Computed values

compound  symmetry  functional  volume per atom [Å^3/atom]
orthorhombic MoW₂  Cmme  r2SCAN  15.8